Simulation summary

r2SCAN+rVV10 run on one Ge atom adsorbed on the (111) face of TiN terminated by NH in place of every atom of the next N plane (remark: this method missed its lab check on barriers; an idealized termination) finished: ΔE_hop, easy direction = 0.627 eV
GGA-PBEsol run on a single Mn adatom on Mo(110) under 1.5% of biaxial compression (remark: not checked against measurements) finished: ΔE_hop, easy direction = 0.305 eV
RPBE run on W/Ti(0001) (single adatom) (remark: the same calculation in r2SCAN+rVV10 missed its lab check on barriers; functionals disagree on its spin) finished: ΔE_hop, easy direction = 0.155 eV, exchange diffusion barrier with a surface atom = 1.006 eV
GGA-PBEsol run on Ti/Ir(110) (single adatom) (remark: the same calculation in r2SCAN+rVV10 missed its lab check on barriers) finished: ΔE_hop, easy direction = 0.403 eV, ΔE_hop, second easiest direction = 1.434 eV, exchange diffusion barrier with a surface atom = 0.898 eV
RPBE run on single Fe adatom on uncoated NiAl(110) (remark: the same calculation in r2SCAN+rVV10 missed its lab check on barriers) finished: ΔE_hop, easy direction = 0.399 eV, ΔE_hop, second easiest direction = 0.437 eV
GGA-PBEsol run on a single Ir adatom on Hf(0001) (remark: the same calculation in r2SCAN+rVV10 missed its lab check on barriers) finished: ΔE_hop, easy direction = 0.410 eV
GGA-PBEsol run on a single Mo adatom on Pt(111) with a quarter monolayer of I (remark: not checked against measurements; it may sink or react before it hops; functionals disagree on its spin; the added element's arrangement is assumed) finished: ΔE_hop, easy direction = 0.588 eV
GGA-PBEsol run on Nb/Rh(110) (single adatom) (remark: the same calculation in r2SCAN+rVV10 missed its lab check on barriers; the adatom is metastable, as it's lower once it enters or rearranges the surface) finished: ΔE_hop, easy direction = 0.303 eV, ΔE_hop, second easiest direction = 1.865 eV, exchange diffusion barrier with a surface atom = 0.375 eV
RPBE run on Hf/Ag(111) (single adatom) (remark: the same calculation in r2SCAN+rVV10 missed its lab check on barriers; functionals disagree on its spin) finished: ΔE_hop, easy direction = 0.031 eV
r2SCAN+rVV10 in VASP run on isolated C atom adsorbed on the basal plane of single-layer 1T-ZrS2 (remark: this method missed its lab check on barriers; the adatom is metastable, as it's lower once it enters or rearranges the surface; it may sink or react before it hops; a lower route may have been missed) finished: ΔE_hop, easy direction = 1.381 eV
GGA-PBEsol run on Ni/Pd(111) (single adatom) (remark: the same calculation in r2SCAN+rVV10 missed its lab check on barriers) finished: ΔE_hop, easy direction = 0.147 eV
r2SCAN+rVV10 run on a single In adatom on monolayer WSe2 (remark: this method missed its lab check on barriers) finished: ΔE_hop, easy direction = 0.105 eV
RPBE run on single cobalt adatom on Cu(111) whose surface layer is a quarter Pd (remark: not checked against measurements; the added element's arrangement is assumed) finished: ΔE_hop, easy direction = 0.099 eV
RPBE run on single Pd adatom on uncoated RuAl(110) (remark: the same calculation in r2SCAN+rVV10 missed its lab check on barriers) finished: ΔE_hop, easy direction = 0.422 eV
GGA-PBEsol run on single Ru adatom on monolayer h-BN under 3% of biaxial tension (remark: the same calculation in r2SCAN+rVV10 missed its lab check on barriers) finished: ΔE_hop, easy direction = 0.603 eV
r2SCAN+rVV10 run on a single Pt adatom on graphene under 3% of biaxial tension (remark: this method missed its lab check on barriers) finished: ΔE_hop, easy direction = 0.183 eV